Simulation summary

Calculations on Ca2O12PbTa2Ti2 (space group P1, no. 1) with DFT-r2SCAN yield a net spin moment of 0.00 μ_B/atom.

Calculations on Al2La2O7Sr (space group I4mm, no. 107) with DFT-HSE06 yield a net spin moment of 0.00 μ_B/atom.

With DFT-r2SCAN, we obtain for Hg11S12Zn (space group P1, no. 1) a net spin moment of 0.00 μ_B/atom.

With DFT-r2SCAN, we obtain for Cs2TlSc(BO3)2 (space group P21) a net spin moment of 0.00 μ_B/atom.

With r²SCAN+rVV10, we obtain for AlCs3Sb2 (space group P21/c, no. 14) a net spin moment of 0.00 μ_B/atom.

Calculations on AlGaSb2 (space group I-42d, no. 122) with r²SCAN+rVV10 yield a net spin moment of 0.00 μ_B/atom.

With DFT-r2SCAN, we obtain for AlCsGeSn4 (space group I-4m2, no. 119) a net spin moment of 0.00 μ_B/atom.

Calculations on RhSn (space group P6/mmm, no. 191) with DFT-PBEsol yield a net spin moment of 0.00 μ_B/atom.